Q: What does r2SCAN+rVV10 give for an unsupported 2-cation-layer (001) slab cleaved from ferroelectric o-ZrO$_{2}$ (Pca21) (polar axis: c, supercell: 1x2, area: 53 Å², O²⁻ moved from − face to + face: 1 per supercell, face signs: as-cut polarization) (remark: not checked against measurements; the film left that phase as it relaxed, and what it became depends on the search)?
A: The excess normal force per unit width per face along the 5.06 Å cell edge (positive in tension) is -0.50 N/m, the surface excess stress per side of the slab, at right angles to the 5.06 Å cell axis (negative if compressive) is 0.74 N/m and the abs. excess shear stress (per face, along the 5.06 Å cell axis) is 0.01 N/m.